Formula & Case & Method & Remark & Result \\
\hline
heavily doped GaSb (F-43m) with 3.12% substitution of Sb by P ([P] = 5.5×10²⁰ cm⁻³) & without spin-orbit coupling, r2SCAN+rVV10 cell size and shape kept as before doping, periodically spaced neutral dopants & r²SCAN & not checked against measurements & E(lowest split CBM level, doped) − E$_{CBM}$(undoped) -0.157 eV; spectral weight (split conduction band edge, lowest level) 73 %; E(2nd-lowest split CBM level, doped) − E$_{CBM}$(undoped) 0.144 eV; spectral weight of the second-lowest sublevel of the split CBM 24 % \\
ZnTe (F-43m) with Br on 1.56% of the Te sites (2.8×10²⁰ cm⁻³) & periodic array of neutral dopants, at the undoped r2SCAN+rVV10 lattice, no spin-orbit coupling & LAK on r2SCAN geometries & not checked against measurements & E(lowest split CBM level, doped) − E$_{CBM}$(undoped) -0.175 eV; spectral weight (split conduction band edge, lowest level) 62 %; E(2nd-lowest split CBM level, doped) − E$_{CBM}$(undoped) 0.114 eV; spectral weight of the second-lowest sublevel of the split CBM 34 % \\
zirconium-doped c-SrTiO$_3$ (Pm-3m) (Zr on 12.5% of Ti sites, 2.1×10²¹ Zr atoms per cm³) & neutral dopants in a periodic supercell, undoped r2SCAN lattice parameters, without SOC & HSE06 on r2SCAN geometries & not checked against measurements; forms that distort the whole host were lower & E(lowest split CBM level, doped) − E$_{CBM}$(undoped) 0.064 eV; spectral weight (split conduction band edge, lowest level) 76 %; E(2nd-lowest split CBM level, doped) − E$_{CBM}$(undoped) 0.455 eV; spectral weight of the second-lowest sublevel of the split CBM 22 % \\
Se-site-doped 2H-MoSe$_2$ (P63/mmc) with an atomic ratio O/(Se + O) of 2.08% (6.7×10²⁰ cm⁻³) & non-SOC calculation, bulk layered phase, ordered array of charge-neutral dopants, undoped lattice constants from r2SCAN+rVV10 & HSE06 on r2SCAN+rVV10 geometries & not checked against measurements & E(lowest split CBM level, doped) − E$_{CBM}$(undoped) 0.014 eV; spectral weight (split conduction band edge, lowest level) 61 %; E(2nd-lowest split CBM level, doped) − E$_{CBM}$(undoped) 0.087 eV; spectral weight of the second-lowest sublevel of the split CBM 36 % \\
4H-SiC:Pb (P63mc, 1.56% of C sites, [Pb] = 7.6×10²⁰ cm⁻³) & uncharged dopants in a regular array, each on a hexagonal site next to 4 silicon atoms, r2SCAN lattice as before doping, 3m symmetry at the dopant, SOC ignored & HSE06 on r2SCAN geometries & not checked against measurements; another form is close in energy, and other methods may prefer it & E(lowest split CBM level, doped) − E$_{CBM}$(undoped) -0.212 eV; spectral weight (split conduction band edge, lowest level) 25 %; E(2nd-lowest split CBM level, doped) − E$_{CBM}$(undoped) 0.033 eV; spectral weight of the second-lowest sublevel of the split CBM 71 % \\
3C-SiC:Mn (F-43m, [Mn] = 1.5×10²¹ cm⁻³, 3.12% of Si sites) & neutral dopants in a periodic supercell, undoped r2SCAN lattice parameters, without SOC & HSE06 on r2SCAN geometries & not checked against measurements; the conduction band edge is ill-defined & energy change from undoped to doped crystal for the lowest majority-spin sublevel of the conduction band minimum -0.530 eV; spectral weight of the lowest sublevel of the split conduction band edge (majority spin) 25 %; doping-induced conduction band edge shift ΔE$_c$ for the second split level from the bottom (majority spin) 0.359 eV; spectral weight of level 2 (second-lowest in energy) of the split conduction band edge, majority spin 70 % \\
F-43m BAs with [O_As] = 2.3×10²¹ cm⁻³ (6.25% of As sites) & non-SOC calculation, ordered array of charge-neutral dopants, local symmetry C$_{2v}$, undoped lattice constants from r2SCAN & r²SCAN & not checked against measurements; the conduction band edge is ill-defined & ΔE on doping of the lowest split CBM level (minority spin) -0.342 eV; spectral weight of the lowest component of the split conduction band minimum in the minority-spin channel 39 %; change in energy with doping of the next-to-lowest level split from the bottom of the conduction band, for minority spin 0.414 eV; 2nd-lowest E$_c$ sublevel spectral weight (minority spin) 9 %; third-lowest conduction band edge sublevel shift on doping (minority spin) 0.632 eV; minority-spin spectral weight of the third-lowest split conduction-band-edge level 41 % \\
wurtzite CdS (P6₃mc) with an Ga-for-Cd substitution of 6.25%, 1.2×10²¹ per cm³ & without spin-orbit coupling, r2SCAN+rVV10 cell size and shape kept as before doping, periodically spaced neutral dopants & r²SCAN & not checked against measurements & E(lowest split CBM level, doped) − E$_{CBM}$(undoped) -0.277 eV; spectral weight (split conduction band edge, lowest level) 85 %; E(2nd-lowest split CBM level, doped) − E$_{CBM}$(undoped) 0.809 eV; spectral weight of the second-lowest sublevel of the split CBM 13 % \\
heavily doped InP (F-43m) with 1.56% substitution of In by Pb ([Pb] = 3.1×10²⁰ cm⁻³) & without spin-orbit coupling, r2SCAN+rVV10 cell size and shape kept as before doping, periodically spaced neutral dopants & TASK on r2SCAN geometries & not checked against measurements; the conduction band edge is ill-defined & ΔE on doping of the lowest split CBM level (minority spin) -0.503 eV; spectral weight of the lowest component of the split conduction band minimum in the minority-spin channel 19 %; change in energy with doping of the next-to-lowest level split from the bottom of the conduction band, for minority spin 0.069 eV; 2nd-lowest E$_c$ sublevel spectral weight (minority spin) 80 % \\
P-3m1 HfS$_2$ doped with 6.2×10^20 cm^-3 N on S sites (2.08% substitution) & non-SOC calculation, bulk layered phase, ordered array of charge-neutral dopants, undoped lattice constants from r2SCAN+rVV10 & LAK on r2SCAN+rVV10 geometries & not checked against measurements & E(lowest split CBM level, doped) − E$_{CBM}$(undoped) -0.052 eV; spectral weight (split conduction band edge, lowest level) 63 %; E(2nd-lowest split CBM level, doped) − E$_{CBM}$(undoped) 0.329 eV; spectral weight of the second-lowest sublevel of the split CBM 21 %; doping-induced shift of the third-lowest sublevel of the split conduction band edge 0.532 eV; spectral weight of the third-lowest split conduction-band-edge level 11 % \\
3C-SiC:Zn (F-43m, [Zn] = 3.0×10²¹ cm⁻³, 6.25% of C sites) & neutral dopants in a periodic supercell, undoped r2SCAN lattice parameters, without SOC & TASK on r2SCAN geometries & not checked against measurements; the conduction band edge is ill-defined & ΔE on doping of the lowest split CBM level (minority spin) -0.193 eV; spectral weight of the lowest component of the split conduction band minimum in the minority-spin channel 28 %; change in energy with doping of the next-to-lowest level split from the bottom of the conduction band, for minority spin 0.391 eV; 2nd-lowest E$_c$ sublevel spectral weight (minority spin) 63 % \\
diamond (space group Fd-3m) doped with 1.56 at.% substitutional gallium on carbon sites (2.8×10²¹ atoms/cm³) & neutral dopants in a periodic supercell, undoped r2SCAN lattice parameters, without SOC & TASK on r2SCAN geometries & not checked against measurements; its carriers are neither clearly free nor bound & E(lowest split CBM level, doped) − E$_{CBM}$(undoped) 0.070 eV; spectral weight (split conduction band edge, lowest level) 55 %; E(2nd-lowest split CBM level, doped) − E$_{CBM}$(undoped) 0.127 eV; spectral weight of the second-lowest sublevel of the split CBM 37 % \\
InP (F-43m) with B on 1.56% of the In sites (3.1×10²⁰ cm⁻³) & periodic array of neutral dopants, at the undoped r2SCAN+rVV10 lattice, no spin-orbit coupling & r²SCAN & not checked against measurements & E(lowest split CBM level, doped) − E$_{CBM}$(undoped) -0.092 eV; spectral weight (split conduction band edge, lowest level) 91 %; E(2nd-lowest split CBM level, doped) − E$_{CBM}$(undoped) 0.551 eV; spectral weight of the second-lowest sublevel of the split CBM 7 % \\
3.0×10²¹ cm⁻³ S-doped SiC (polytype 4H, P63mc, C-site dopant fraction 6.25%) & uncharged dopants in a regular array, each on a hexagonal site next to 4 silicon atoms, r2SCAN lattice as before doping, 3m symmetry at the dopant, SOC ignored & r²SCAN & not checked against measurements; the structure may be peculiar to so small a cell; another form is close in energy, and other methods may prefer it; the conduction band edge is ill-defined & E(lowest split CBM level, doped) − E$_{CBM}$(undoped) -2.473 eV; spectral weight (split conduction band edge, lowest level) 13 %; E(2nd-lowest split CBM level, doped) − E$_{CBM}$(undoped) -0.271 eV; spectral weight of the second-lowest sublevel of the split CBM 16 %; doping-induced shift of the third-lowest sublevel of the split conduction band edge -0.131 eV; spectral weight of the third-lowest split conduction-band-edge level 41 % \\
4H-SiC (P63mc) with Cd on 2.78% of the C sites (1.3×10²¹ cm⁻³) & periodic array of neutral dopants, site beside 4 Si (hexagonal), at the undoped r2SCAN lattice, site symmetry 3m, no spin-orbit coupling & r²SCAN & not checked against measurements; another form is close in energy, and other methods may prefer it & E(lowest split CBM level, doped) − E$_{CBM}$(undoped) -1.103 eV; spectral weight (split conduction band edge, lowest level) 14 %; E(2nd-lowest split CBM level, doped) − E$_{CBM}$(undoped) 0.078 eV; spectral weight of the second-lowest sublevel of the split CBM 61 %; doping-induced shift of the third-lowest sublevel of the split conduction band edge 0.234 eV; spectral weight of the third-lowest split conduction-band-edge level 18 % \\
3C-SiC:Pb (F-43m, [Pb] = 1.5×10²¹ cm⁻³, 3.12% of C sites) & neutral dopants in a periodic supercell, undoped r2SCAN lattice parameters, without SOC & r²SCAN & not checked against measurements; the conduction band edge is ill-defined & E(lowest split CBM level, doped) − E$_{CBM}$(undoped) -0.419 eV; spectral weight (split conduction band edge, lowest level) 31 %; E(2nd-lowest split CBM level, doped) − E$_{CBM}$(undoped) 0.155 eV; spectral weight of the second-lowest sublevel of the split CBM 64 % \\